| Crystal | Case | Method | Remark | Result |
|---|---|---|---|---|
| gaseous InH2(OMe) | name: dihydrido(methoxo)indium | binary-encounter-Bethe (BEB) theory on Hartree-Fock orbitals with an ωB97M-V threshold | not checked against measurements | Maxwellian EII rate coefficient at kT_e = 2 eV 2.2e-16 m³/s; Maxwellian EII rate coefficient at kT_e = 3 eV 1.8e-15 m³/s |
| gaseous GeMeBr2 | name: dibromo(methyl)germanium | binary-encounter-Bethe (BEB) theory on G0W0 levels//ωB97X-D3(BJ) | not checked against measurements | Maxwellian EII rate coefficient at kT_e = 2 eV 5.8e-16 m³/s; Maxwellian EII rate coefficient at kT_e = 3 eV 4.5e-15 m³/s; Maxwellian EII rate coefficient at kT_e = 5 eV 2.7e-14 m³/s; Maxwellian EII rate coefficient at kT_e = 10 eV 1.3e-13 m³/s |
| gaseous MnCp(CO)2(N2) | name: dicarbonyl(cyclopentadienyl)(dinitrogen)manganese | binary-encounter-Bethe (BEB) theory on Hartree-Fock orbitals with an ωB97M-V threshold | not checked against measurements | Maxwellian EII rate coefficient at kT_e = 2 eV 7e-16 m³/s; Maxwellian EII rate coefficient at kT_e = 3 eV 4.3e-15 m³/s; Maxwellian EII rate coefficient at kT_e = 5 eV 2.5e-14 m³/s; Maxwellian EII rate coefficient at kT_e = 10 eV 1.3e-13 m³/s |
| gaseous FeCp(CO) | name: carbonyl(cyclopentadienyl)iron | binary-encounter-Bethe (BEB) theory on Hartree-Fock orbitals with an ωB97M-V threshold | not checked against measurements | Maxwellian EII rate coefficient at kT_e = 2 eV 7.7e-16 m³/s |
| gaseous PMe2(NiPr2) | name: (diisopropylamino)dimethylphosphine | binary-encounter-Bethe (BEB) theory on G0W0 levels//ωB97X-D3(BJ) | not checked against measurements | Maxwellian EII rate coefficient at kT_e = 2 eV 1e-15 m³/s; Maxwellian EII rate coefficient at kT_e = 3 eV 7.2e-15 m³/s; Maxwellian EII rate coefficient at kT_e = 5 eV 4.4e-14 m³/s; Maxwellian EII rate coefficient at kT_e = 10 eV 2.2e-13 m³/s |
| gaseous Mg(vinyl)Cl | name: chloro(vinyl)magnesium | binary-encounter-Bethe (BEB) theory on G0W0 levels//ωB97X-D3(BJ) | not checked against measurements | Maxwellian EII rate coefficient at kT_e = 2 eV 3.7e-16 m³/s; Maxwellian EII rate coefficient at kT_e = 3 eV 3e-15 m³/s; Maxwellian EII rate coefficient at kT_e = 5 eV 1.9e-14 m³/s; Maxwellian EII rate coefficient at kT_e = 10 eV 9.2e-14 m³/s |
| gaseous SF4Br | name: bromotetrafluorosulfur | binary-encounter-Bethe (BEB) theory on G0W0 levels//ωB97X-D3(BJ) | not checked against measurements; a species has a lower, rearranged form | Maxwellian EII rate coefficient at kT_e = 2 eV 9.4e-17 m³/s; Maxwellian EII rate coefficient at kT_e = 3 eV 1e-15 m³/s; Maxwellian EII rate coefficient at kT_e = 5 eV 8.9e-15 m³/s; Maxwellian EII rate coefficient at kT_e = 10 eV 5.7e-14 m³/s |